Calculated properties

- ThSn2 (No. 63): r2SCAN Th 6d contribution to N(E_F) in states per eV per Th atom 0.36, Th 5f contribution to N(E_F) in states per eV per Th atom 0.23, Sn 5s contribution to N(E_F) in states per eV per Sn atom 0.029, Sn 5p contribution to N(E_F) in states per eV per Sn atom 0.19
- Ba8RhPd2Pt (Cmmm): r2SCAN Ba 5d contribution to N(E_F) in states per eV per Ba atom 0.41, Rh 4d contribution to N(E_F) in states per eV per Rh atom 0.098, Pd 4d contribution to N(E_F) in states per eV per Pd atom 0.026, Pt 5d contribution to N(E_F) in states per eV per Pt atom 0.032
- Rh4Pt2Sn2B (I4/mmm): r2SCAN Rh 4d contribution to N(E_F) in states per eV per Rh atom 1.01, Pt 5d contribution to N(E_F) in states per eV per Pt atom 0.64, Sn 5s contribution to N(E_F) in states per eV per Sn atom 0.003, Sn 5p contribution to N(E_F) in states per eV per Sn atom 0.017, B 2p contribution to N(E_F) in states per eV per B atom 0.009
- Na2CrHf2Te6 (No. 12): r²SCAN+rVV10 Cr 3d contribution to N(E_F) in states per eV per Cr atom 0.27, Hf 5d contribution to N(E_F) in states per eV per Hf atom 0.37, Te 5s contribution to N(E_F) in states per eV per Te atom 0.004, Te 5p contribution to N(E_F) in states per eV per Te atom 0.044
- Rb4AmO4 (No. 12): r2SCAN Am 6d contribution to N(E_F) in states per eV per Am atom 0.001, Am 5f contribution to N(E_F) in states per eV per Am atom 0.13, O 2p contribution to N(E_F) in states per eV per O atom 0.029
- Pd3Au12In (P4/mmm): r2SCAN Pd 4d contribution to N(E_F) in states per eV per Pd atom 0.21, Au 5d contribution to N(E_F) in states per eV per Au atom 0.094, In 5s contribution to N(E_F) in states per eV per In atom 0.12, In 5p contribution to N(E_F) in states per eV per In atom 0.38
- LaIrZnGe2 (No. 119): r2SCAN La 5d contribution to N(E_F) in states per eV per La atom 0.62, La 4f contribution to N(E_F) in states per eV per La atom 0.073, Ir 5d contribution to N(E_F) in states per eV per Ir atom 0.88, Zn 3d contribution to N(E_F) in states per eV per Zn atom 0.021, Ge 4s contribution to N(E_F) in states per eV per Ge atom 0.031, Ge 4p contribution to N(E_F) in states per eV per Ge atom 0.28
- LaAu2InAl (No. 129): r2SCAN La 5d contribution to N(E_F) in states per eV per La atom 1.13, La 4f contribution to N(E_F) in states per eV per La atom 0.11, Au 5d contribution to N(E_F) in states per eV per Au atom 0.12, In 5s contribution to N(E_F) in states per eV per In atom 0.032, In 5p contribution to N(E_F) in states per eV per In atom 0.42, Al 3p contribution to N(E_F) in states per eV per Al atom 0.64
- Ti4SnC2Bi (No. 187): r2SCAN Ti 3d contribution to N(E_F) in states per eV per Ti atom 0.92, Sn 5s contribution to N(E_F) in states per eV per Sn atom 0.036, Sn 5p contribution to N(E_F) in states per eV per Sn atom 0.27, C 2p contribution to N(E_F) in states per eV per C atom 0.056, Bi 6s contribution to N(E_F) in states per eV per Bi atom 0.038, Bi 6p contribution to N(E_F) in states per eV per Bi atom 0.34
- Zr4Ta3 (No. 139): r2SCAN Zr 4d contribution to N(E_F) in states per eV per Zr atom 1.32, Ta 5d contribution to N(E_F) in states per eV per Ta atom 1.10
- TiCoGe (No. 189): r2SCAN Ti 3d contribution to N(E_F) in states per eV per Ti atom 0.55, Co 3d contribution to N(E_F) in states per eV per Co atom 0.28, Ge 4s contribution to N(E_F) in states per eV per Ge atom 0.008, Ge 4p contribution to N(E_F) in states per eV per Ge atom 0.086
- PdRh3Te8 (No. 12): r²SCAN+rVV10 Pd 4d contribution to N(E_F) in states per eV per Pd atom 0.12, Rh 4d contribution to N(E_F) in states per eV per Rh atom 0.30, Te 5s contribution to N(E_F) in states per eV per Te atom 0.014, Te 5p contribution to N(E_F) in states per eV per Te atom 0.48
- Cu5Au4Al (No. 2): r2SCAN Cu 3d contribution to N(E_F) in states per eV per Cu atom 0.10, Au 5d contribution to N(E_F) in states per eV per Au atom 0.094, Al 3p contribution to N(E_F) in states per eV per Al atom 0.48
- HfMn2B2 (No. 139): r2SCAN Hf 5d contribution to N(E_F) in states per eV per Hf atom 0.36, Mn 3d contribution to N(E_F) in states per eV per Mn atom 0.92, B 2p contribution to N(E_F) in states per eV per B atom 0.10
- RbMg4Mn6O15 (No. 229): r²SCAN+U Mn 3d contribution to N(E_F) in states per eV per Mn atom 0.094, O 2p contribution to N(E_F) in states per eV per O atom 0.036
- ScZrCS (No. 164): r2SCAN Sc 3d contribution to N(E_F) in states per eV per Sc atom 0.51, Zr 4d contribution to N(E_F) in states per eV per Zr atom 0.32, C 2p contribution to N(E_F) in states per eV per C atom 0.030, S 3p contribution to N(E_F) in states per eV per S atom 0.030
- La3N2 (R-3m): r²SCAN+rVV10 La 5d contribution to N(E_F) in states per eV per La atom 0.70, La 4f contribution to N(E_F) in states per eV per La atom 0.098, N 2p contribution to N(E_F) in states per eV per N atom 0.12
- Sc4In2O (No. 139): r2SCAN Sc 3d contribution to N(E_F) in states per eV per Sc atom 0.29, In 5s contribution to N(E_F) in states per eV per In atom 0.006, In 5p contribution to N(E_F) in states per eV per In atom 0.056, O 2p contribution to N(E_F) in states per eV per O atom 0.006
- TiVCP (No. 164): r2SCAN Ti 3d contribution to N(E_F) in states per eV per Ti atom 0.45, V 3d contribution to N(E_F) in states per eV per V atom 0.45, C 2p contribution to N(E_F) in states per eV per C atom 0.033, P 3p contribution to N(E_F) in states per eV per P atom 0.079
- Ta2Nb2Ru (I4/mmm): r2SCAN Ta 5d contribution to N(E_F) in states per eV per Ta atom 0.41, Nb 4d contribution to N(E_F) in states per eV per Nb atom 0.57, Ru 4d contribution to N(E_F) in states per eV per Ru atom 0.37
- Cr2Pt6B (No. 225): r2SCAN Cr 3d contribution to N(E_F) in states per eV per Cr atom 1.44, Pt 5d contribution to N(E_F) in states per eV per Pt atom 0.68, B 2p contribution to N(E_F) in states per eV per B atom 0.068
- ScRh4Si2 (No. 62): r2SCAN Sc 3d contribution to N(E_F) in states per eV per Sc atom 0.28, Rh 4d contribution to N(E_F) in states per eV per Rh atom 0.47, Si 3p contribution to N(E_F) in states per eV per Si atom 0.16
- Ba2Au4Ge3Si (No. 115): r2SCAN Ba 5d contribution to N(E_F) in states per eV per Ba atom 0.42, Au 5d contribution to N(E_F) in states per eV per Au atom 0.13, Ge 4s contribution to N(E_F) in states per eV per Ge atom 0.053, Ge 4p contribution to N(E_F) in states per eV per Ge atom 0.55, Si 3p contribution to N(E_F) in states per eV per Si atom 0.44
- Y2Cu4AgGa3 (No. 115): r2SCAN Y 4d contribution to N(E_F) in states per eV per Y atom 1.00, Cu 3d contribution to N(E_F) in states per eV per Cu atom 0.14, Ag 4d contribution to N(E_F) in states per eV per Ag atom 0.080, Ga 4s contribution to N(E_F) in states per eV per Ga atom 0.041, Ga 4p contribution to N(E_F) in states per eV per Ga atom 0.66